Simulation summary

| Formula | Case | Theory | Remark | Result |
|---|---|---|---|---|
| hydroxylated monoclinic-phase HfO2 (-111), OH site density 2.3 per nm² terminal plus 2.3 per nm² bridging | reaction O-H* + Hf(MeCp)2Me(OMe) → O-Hf(MeCp)2(OMe)* + CH4 (first ligand exchange), 1.31 nm² slab cell | r2SCAN+rVV10 | this method missed its lab check on barriers; a higher saddle may lie on the way; other bonds change too | ΔE‡ (from the adsorbed state) 0.70 eV; transition state energy with respect to the isolated reactants -0.89 eV; Ea,rev (from adsorbed products) 2.20 eV; overall kinetic barrier for reaction and desorption (largest cumulative climb between any state and a later one) 0.70 eV |
| Si(100)-(2×1) with H-Si-Si-H surface dimers (one H per dimer atom) | reaction Si-H* + BCl3 → Si-Cl* + BHCl2, lateral cell area: 1.18 nm² | ωB97M-V//r2SCAN+rVV10 | r2SCAN+rVV10 missed its lab check on barriers | barrier height measured from the adsorbed state 0.68 eV; TS energy relative to separated reactants 0.36 eV |
| amorphous Si3N4 surface terminated with 4.3 NH2 and 4.3 NH per nm² | etch step (*N)2(*NH)Si(NH2) + HF(g) → (*N)2(*NH)SiF + NH3(g) (HF replacing NH2), at the Si atom initially coordinated to four N atoms at 1.71, 1.71, 1.81 and 1.85 Å, breaking the 1.71 Å bond, 1.16 nm² supercell | rev-vdW-DF2//r2SCAN+rVV10 | r2SCAN+rVV10 missed its lab check on barriers; its edge-sharing tetrahedra may be unusually reactive; one patch of a glass that a learned potential made; one site of one small amorphous model; other bonds change too; the surface is metastable, as it has a lower form | activation barrier (from an intermediate) 0.87 eV; barrier height relative to the separated reactants 0.11 eV; reverse activation barrier measured from an intermediate state 1.87 eV; overall barrier height (greatest energy of any state above any preceding one, desorption steps included) 0.88 eV |
| clean Ge(001)-2×1 at an in-plane strain of +1.5% | reaction SiH2Cl2(g) → SiH2Cl* + Cl* (dissociative adsorption; the two halves go to facing atoms of two dimer rows) at whichever two nearby dimer atoms give the lowest path (bare Ge and bare Ge), 2.64 nm² slab cell | HSE06-D3(BJ)//r2SCAN+rVV10 | r2SCAN+rVV10 missed its lab check on barriers | ΔE‡ (from the adsorbed state) 0.02 eV; transition state energy with respect to the isolated reactants -0.70 eV; reverse barrier height Eb,rev 0.61 eV; overall activation energy, largest rise from any state to a later one 0.02 eV |
| (101) surface of α-cristobalite SiO2 with a single-silanol density of 4.9 nm⁻² | etch step (*O)3Si(NH2) + HF(g) + H2O(g) → (*O)3SiF + H2O(g) + NH3(g) (HF replacing NH2, with H2O as the proton's relay), periodic slab with a lateral area of 1.63 nm² | rev-vdW-DF2//r2SCAN+rVV10 | r2SCAN+rVV10 missed its lab check on barriers | barrier height ΔE‡ above the adsorbed pre-reaction complex 0.45 eV; barrier height relative to the separated reactants -0.81 eV; Ea,rev (from adsorbed products) 0.97 eV; overall barrier height (greatest energy of any state above any preceding one, desorption steps included) 1.26 eV |
| amorphous MoO3 with 4.1 OH/nm² (model of the native oxide on Mo) | reaction Ru(dmbd)(CO)3 → C9H9O3Ru* + H* (by C-H scission; Ru(dmbd)(CO)3 = tricarbonyl(2,3-dimethylbutadiene)ruthenium), lateral cell area: 1.46 nm² | HSE06-D3(BJ)//r2SCAN+rVV10 | r2SCAN+rVV10 missed its lab check on barriers; an electron probably moves on adsorption; from a constrained structure, not a true saddle; one patch of a glass that a learned potential made | barrier height measured from the adsorbed state 1.30 eV |
| bare Ru(0001) | reaction C2H3O2* → CH3* + CO2 at a full inhibitor layer of acetic acid (bound by AcOH → C2H3O2* + ½ H2; 7.6 per nm²), 1.57 nm² cell | RPBE//r2SCAN+rVV10 | r2SCAN+rVV10 missed its lab check on layers' densities and losses; other bonds change too | ΔE‡ 3.78 eV; ΔE_rxn (separated products) 0.10 eV |
| clean antimony-terminated silicon (001) surface, 2×1 | reaction Sn (adatom) + Sb (top layer) → Sn (top layer) + Sb (adatom) (an adatom's exchange into the top layer), 2.36 nm² slab cell | HSE06-D3(BJ)//r2SCAN+rVV10 | not checked against measurements; a spin crossing wasn't calculated; the path was followed in a higher electronic state | E_act 1.20 eV; reverse barrier height Eb,rev 0.43 eV |